First-principles data

Within PBEsol, O$_3$PbW [Cmmm] is found to have an E$_f$ of -1.6 eV/atom. F$_3$In$_2$N$_3$Sc$_2$ [C2] was studied in PBEsol, where its E$_f$ equals -1.8 eV/atom. Within TPSS, BIr$_6$Ti$_2$ [Fm$\bar{3}$m] (remark: doubtful: it includes the strain energy of another functional's geometry) is found to have an E$_f$ of -0.7 eV/atom. O$_6$PSbSc$_2$ [R3m] was studied in WC, where its E$_f$ equals -2.6 eV/atom. Al$_7$As$_2$N$_5$ [R3m] was studied in PBEsol, where its E$_f$ equals -1.0 eV/atom. AlP (aluminum phosphide) [P6$_3$/mmc] was studied in SG4, where its E$_f$ equals -0.3 eV/atom. Measurements on AlP (zinc blende, F-43m) find a formation enthalpy of -0.865 eV/atom (298 K). Ge$_2$Mg [I4/mmm] was studied in PET-MAD-S 1.6 (machine-learned potential), where its E$_f$ equals 0.2 eV/atom. ordered ZnIn$_{0.5}$Al$_{1.5}$O$_4$ [Cm] was studied in r2SCAN, where its E$_f$ equals -2.6 eV/atom. AgBr$_6$Cs$_2$Cu [I4/mmm] was studied in PBEsol, where its E$_f$ equals -1.1 eV/atom. Within r2SCAN, Co$_4$Ga$_3$V [Cmcm] is found to have an E$_f$ of -0.2 eV/atom. C$_4$HfSi$_4$Sn [Cm] was studied in optB88-vdW (remark: doubtful: it includes the strain energy of another functional's geometry), where its E$_f$ equals 0.2 eV/atom. CaCu2SiTe3S [Pc] was studied in r2SCAN, where its E$_f$ equals -0.6 eV/atom. Mg$_2$Se$_5$SnZn$_2$ [I4mm] was studied in r2SCAN, where its E$_f$ equals -0.8 eV/atom. In6NSb5 [Pmmm] was studied in HSE06 (remark: doubtful: it includes the strain energy of another functional's geometry), where its E$_f$ equals 0.3 eV/atom. SrCu2GeSe4 [P3221] was studied in r2SCAN, where its E$_f$ equals -0.8 eV/atom. As$_2$NiRuTi$_2$ [I$\bar{4}$2d] was studied in BLYP (remark: doubtful: it includes the strain energy of another functional's geometry), where its E$_f$ equals -0.6 eV/atom.